Calculated properties

r²SCAN run on 4H-SiC finished: isochoric specific heat at 298 K = 0.660 J/(g K)
r²SCAN+U run on scheelite-type UGeO4 finished: isochoric specific heat at 298 K = 0.303 J/(g K)
r²SCAN run on Ba3Al10TiO20 (C2/m) finished: isochoric specific heat at 298 K = 0.556 J/(g K)
r²SCAN+rVV10 run on cubic Tl2PdCl6 (Fm-3m) finished: isochoric specific heat at 298 K = 0.290 J/(g K)